First-principles data

Sc2RuInC (P4/mmm); r²SCAN; Sc 3d partial density of states at the Fermi level per eV per Sc atom 0.57; Ru 4d partial density of states at the Fermi level per eV per Ru atom 0.83; In 5s partial density of states at the Fermi level per eV per In atom 0.063; In 5p partial density of states at the Fermi level per eV per In atom 0.29; C 2p partial density of states at the Fermi level per eV per C atom 0.17
TaNiCu2 (Pmmn, No. 59); r²SCAN; Ta 5d partial density of states at the Fermi level per eV per Ta atom 0.99; Ni 3d partial density of states at the Fermi level per eV per Ni atom 0.37; Cu 3d partial density of states at the Fermi level per eV per Cu atom 0.12
NdMg5Ni (Cmcm, No. 63); r²SCAN; Nd 5d partial density of states at the Fermi level per eV per Nd atom 0.91; Ni 3d partial density of states at the Fermi level per eV per Ni atom 0.34
IrGaGe2 (Cmcm); r²SCAN; Ir 5d partial density of states at the Fermi level per eV per Ir atom 0.25; Ga 4s partial density of states at the Fermi level per eV per Ga atom 0.012; Ga 4p partial density of states at the Fermi level per eV per Ga atom 0.10; Ge 4s partial density of states at the Fermi level per eV per Ge atom 0.10; Ge 4p partial density of states at the Fermi level per eV per Ge atom 0.078
RbCaMn2Br8 (P-3, No. 147); r²SCAN+U+rVV10; Ca 3d partial density of states at the Fermi level per eV per Ca atom 0.070; Mn 3d partial density of states at the Fermi level per eV per Mn atom 0.70; Br 4p partial density of states at the Fermi level per eV per Br atom 1.00
Sr2IrAgN (P4/mmm, No. 123); r²SCAN; Sr 4d partial density of states at the Fermi level per eV per Sr atom 0.47; Ir 5d partial density of states at the Fermi level per eV per Ir atom 0.34; Ag 4d partial density of states at the Fermi level per eV per Ag atom 0.019; N 2p partial density of states at the Fermi level per eV per N atom 0.18
Sc4RhCu2Ag (R-3m, No. 166); r²SCAN; Sc 3d partial density of states at the Fermi level per eV per Sc atom 0.82; Rh 4d partial density of states at the Fermi level per eV per Rh atom 0.27; Cu 3d partial density of states at the Fermi level per eV per Cu atom 0.14; Ag 4d partial density of states at the Fermi level per eV per Ag atom 0.073
Ba2AgAu3Zn4 (P-4m2); r²SCAN; Ba 5d partial density of states at the Fermi level per eV per Ba atom 0.66; Ag 4d partial density of states at the Fermi level per eV per Ag atom 0.031; Au 5d partial density of states at the Fermi level per eV per Au atom 0.051; Zn 3d partial density of states at the Fermi level per eV per Zn atom 0.004